First-principles data

Crystal	Space group	System	Functional	Remark	Result
ZnTe	F-43m	intrinsic stacking fault on (111), under 2% tensile biaxial strain in the plane, repeated every 49 Å	HSE06 on r²SCAN geometries	not checked against measurements; a shift away from the gap comes only from the repetition	theoretical band-gap shrinkage -0.016 eV; valence-band offset relative to the perfect crystal (positive when the edge is higher) -0.008 eV; ΔEc relative to the perfect crystal (positive = higher in energy) 0.008 eV
missing Si atom near the interface of SiO2 with Si(001) (model 3)	-	depth 3.3 Å in Si (interface 2), site coordinated by 4 Si	hybrid DFT (HSE06)	one site in one model; the defect moves or rebonds away from this site	total spin magnetic moment (q = +1) 1 μ_B; closest Si–Si distance across the vacancy at charge +1 2.35 Å; Hirshfeld spin on the main spin-bearing atom, Si, q = +1 0.50 μ_B
Ca/Ti co-doped rocksalt AlN with 4.17% Ca and 4.17% Ti on the cation sites	-	zero pressure, one Al44Ca2Ti2N48 SQS	HSE06 on r²SCAN+rVV10 geometries	not checked against measurements	valence band top measured from that of the wurtzite phase, using anion alignment 0.55 eV; conduction band minimum relative to that of the wurtzite phase, anion-aligned -0.70 eV
reaction CHCHCHCC* → CHCHCH* + C2* on Ni-terminated δ-Ni2Si(100) (axes b < a < c)	-	-	r²SCAN+rVV10//rev-vdW-DF2	not checked against measurements	surface reaction energy ΔE, each adsorbate in its own cell 0.33 eV
B27 titanium monosilicide	-	-	r²SCAN + Boltzmann transport	this method missed its lab check	ρa(373 K), phonon-limited 28.2 μΩ·cm; b-axis phonon-limited resistivity at 373 K 27.1 μΩ·cm; electron-phonon resistivity at 373 K along [001] 27.3 μΩ·cm; average electrical resistivity over crystal directions at 373 K, phonon scattering only 27.5 μΩ·cm
amorphous Si3N4 with 4.3 NH2 and 4.3 NH per nm²	-	(2,4-dimethylpentadienyl)(ethylcyclopentadienyl)ruthenium adsorbed, 1.16 nm² cell	r²SCAN+rVV10	one patch of a glass that a learned potential made; the slab has a lower form	shortest C–H distance between the molecule and the surface (C in the molecule, H in the surface) 2.32 Å; Bader net charge of the adsorbate 0.00 e
aqueous cleavage of the Si-Ge bond of Si(OSiH3)2(GeH3)-GeH3 (a cluster model of SiGe under its native oxide) by water	-	direct reaction in pure water with 3 more waters included explicitly, no intermediate adduct	r²SCAN-D4/SMD//B3LYP-D4	this method missed its lab check; the change with temperature is unreliable; ωB97M-V's barriers for Ge and SiGe are far above those from measured etch rates	log10 of the Eyring rate constant per bond (s⁻¹) in pure water at 80 °C 1.2; log10 of the Eyring rate constant per bond (s⁻¹) in pure water at 160 °C 1.8
polar o-HfO2 (Pca21) with 12.5% Y on the cation sublattice in adjacent-site clusters and 3.12% compensating vacancies on the O sublattice	-	σ = 0, Hf28Y4O62 supercell	DFT-PBEsol	not checked against measurements	tr(ε∞)/3 4.98